Calculated properties

With r²SCAN, we obtain for a (001)-oriented W<sub>2</sub>Cr surface (Cmcm) (8.7 Å thick layer) a ⟨d<sub>NN</sub>⟩ of 2.590 Å, a film thickness t from the outermost nuclear positions of 6.544 Å and a shortest nearest-neighbor distance of 2.530 Å.

Calculations on a neutral N interstitial defect in Ti<sub>2</sub>MoPd (Fm-3m) (32-site supercell, all Δμ = 0 relative to the elemental phases) with GGA-PBEsol yield a formation enthalpy of -0.52 eV.

Calculations on aluminum tetraoxycarbide (Cmc2<sub>1</sub>) with RS-DDH yield a calculated maximum gap around the Fermi energy of 6.426 eV and a calculated energy separation between the highest filled and lowest empty states of 6.426 eV.

With PET-OMat-S (machine-learned potential), we obtain for a (100)-oriented BaAgGa<sub>3</sub> surface (I4mm) (9.0 Å thick layer) a surface energy of 0.57 J/m^2.